Calculated properties

Compound & Symmetry & Case & Functional & Specific surface energy [J/m2] \\
\hline
niobium titanium carbide (NbTi2C3) & P-3m1, no. 164 & (10-10) face, 8.0-Å-thick slab & PBEsol & 3.98 \\
Ba4SrZn5 intermetallic & P4/mmm, no. 123 & (1 0 1) face, 11.6-Å-thick slab & LDA & 1.05 \\